Simulation summary

## La3AgAl3Ge2 (space group #189)
r2SCAN results
electron-phonon resistivity at 300 K: 165.1 μΩ-cm